First-principles data

Crystal; System; Method; Remark; Thermochemical threshold energy at 0 K [eV]
gas-phase dissociative ionization e⁻ + Hhfac → CF3CCHC(O)CF3⁺ (rearranged) + OH + 2 e⁻; parent molecule: hexafluoroacetylacetone (enol); B2GP-PLYP-D3(BJ)//ωB97X-D3(BJ); this method's mean absolute error is over its lab check's limit; 13.56
the gas-phase dissociative electron attachment e⁻ + SnOBr → SnO⁻ + Br; -; r2SCAN-D4//ωB97X-D3(BJ); not checked against measurements; 0.83
gas-phase dissociative electron attachment e⁻ + PCl2(NEt2) → PCl(NEt2) + Cl⁻; -; B2GP-PLYP-D3(BJ)//ωB97X-D3(BJ); not checked against measurements; -0.07
O-loss channel forming AlCl⁻ in DEA to gaseous AlOCl; -; CCSD(T)//ωB97X-D3(BJ); not checked against measurements; 4.20
the gas-phase dissociative ionization e⁻ + AlMe2(CH2Ph) → AlMe(CH2Ph) + CH3⁺ + 2 e⁻; -; PBE0-D3(BJ)//ωB97X-D3(BJ); not checked against measurements; 13.38
gas-phase dissociative ionization e⁻ + AsH2Et → AsHEt⁺ + H + 2 e⁻; -; PBE0-D3(BJ)//ωB97X-D3(BJ); not checked against measurements; 10.90
the gas-phase ion-pair formation e⁻ + RuO2(OH)2 → RuO2(OH)⁺ + OH⁻ + e⁻; -; ωB97M-V//ωB97X-D3(BJ); not checked against measurements; 11.14
MoCl2⁺ + O + 2e⁻ channel in electron ionization of gaseous MoOCl2; -; B2GP-PLYP-D3(BJ)//ωB97X-D3(BJ); not checked against measurements; 15.45
gas-phase DEA reaction SeBr(NH2) + e⁻ → Se(NH2) + Br⁻; -; B2GP-PLYP-D3(BJ)//ωB97X-D3(BJ); not checked against measurements; -1.19
gas-phase dissociative ionization e⁻ + GaMe2(vinyl) → GaMe(vinyl) + CH3⁺ + 2 e⁻; -; B2GP-PLYP-D3(BJ)//ωB97X-D3(BJ); not checked against measurements; 12.99
the gas-phase dissociative electron attachment e⁻ + SbBr → Sb⁻ + Br; -; r2SCAN-D4//ωB97X-D3(BJ); not checked against measurements; 1.68
gas-phase dissociative electron attachment e⁻ + AlMe2(tBu) → AlMe(tBu)⁻ + CH3; -; CCSD(T)//ωB97X-D3(BJ); not checked against measurements; 2.37
the gas-phase dissociative ionization e⁻ + HfF2(OH) → HfF2⁺ + OH + 2 e⁻; -; r2SCAN-D4//ωB97X-D3(BJ); not checked against measurements; 13.19
Cl⁻ + TiF2Cl⁺ ion-pair channel of gas-phase TiF2Cl2 under electron impact; -; ωB97M-V//ωB97X-D3(BJ); not checked against measurements; 9.57
H⁻ + SiH2Cl⁺ ion-pair channel of gas-phase SiH3Cl under electron impact; -; CCSD(T)//ωB97X-D3(BJ); not checked against measurements; 11.03
the gas-phase ion-pair formation e⁻ + GaCl2(NMe2) → GaCl2⁻ + NMe2⁺ + e⁻; -; PBE0-D3(BJ)//ωB97X-D3(BJ); "not checked against measurements; a ground state's spin is unsure; the ion is taken intact, though it has a lower isomer"; 8.71
the gas-phase dissociative electron attachment e⁻ + GeH3(NEt2) → GeH2(NEt2)⁻ + H; -; B2GP-PLYP-D3(BJ)//ωB97X-D3(BJ); not checked against measurements; 1.83
the gas-phase dissociative ionization e⁻ + SH(NEt2) → SH⁺ + NEt2 + 2 e⁻; -; CCSD(T)//ωB97X-D3(BJ); not checked against measurements; 12.85
gas-phase dissociative electron attachment e⁻ + InMe2(SMe) → InMe(SMe)⁻ + CH3; -; ωB97M-V//ωB97X-D3(BJ); not checked against measurements; 0.85
H-loss channel forming SnCl2⁻ in DEA to gaseous SnHCl2; -; CCSD(T)//ωB97X-D3(BJ); not checked against measurements; -0.58
F-loss channel forming SiF2⁻ in DEA to gaseous SiF3; -; CCSD(T)//ωB97X-D3(BJ); not checked against measurements; 4.25
the gas-phase dissociative ionization e⁻ + Mo(NCMe) → Mo + MeCN⁺ + 2 e⁻; NCMe: acetonitrile; B2GP-PLYP-D3(BJ)//ωB97X-D3(BJ); not checked against measurements; 12.79
O-loss channel forming WO(OH)2⁻ in DEA to gaseous WO2(OH)2; -; PBE0-D3(BJ)//ωB97X-D3(BJ); not checked against measurements; 6.12
the gas-phase dissociative electron attachment e⁻ + AsCl2(NEt2) → AsCl2⁻ + NEt2; -; r2SCAN-D4//ωB97X-D3(BJ); "not checked against measurements; a ground state's spin is unsure"; 0.69
gas-phase dissociative ionization e⁻ + AlCl(OiPr) → AlCl + OiPr⁺ (rearranged) + 2 e⁻; -; CCSD(T)//ωB97X-D3(BJ); not checked against measurements; 8.58
gas-phase dissociative electron attachment e⁻ + TeEtCl → TeEt + Cl⁻; -; CCSD(T)//ωB97X-D3(BJ); not checked against measurements; -0.89
F⁻ + SbCl⁺ ion-pair channel of gas-phase SbFCl under electron impact; -; PBE0-D3(BJ)//ωB97X-D3(BJ); not checked against measurements; 9.45
the gas-phase dissociative electron attachment e⁻ + Mg(OMe)2 → Mg(OMe)⁻ + OCH3; -; B2GP-PLYP-D3(BJ)//ωB97X-D3(BJ); not checked against measurements; 2.95
the gas-phase dissociative ionization e⁻ + GaMe3(NCMe) → GaMe3 + MeCN⁺ + 2 e⁻; NCMe: acetonitrile; PBE0-D3(BJ)//ωB97X-D3(BJ); not checked against measurements; 12.21
gas-phase DEA reaction ZrCl4(NH3) + e⁻ → ZrCl3(NH3) + Cl⁻; -; ωB97M-V//ωB97X-D3(BJ); not checked against measurements; 1.15
gas-phase EI fragmentation pathway WF5(NCO) + e⁻ → [WF5]⁺ + NCO + 2e⁻; -; PBE0-D3(BJ)//ωB97X-D3(BJ); not checked against measurements; 12.79
Br-loss channel forming SiCl2⁻ in DEA to gaseous SiCl2Br; -; B2GP-PLYP-D3(BJ)//ωB97X-D3(BJ); not checked against measurements; 1.00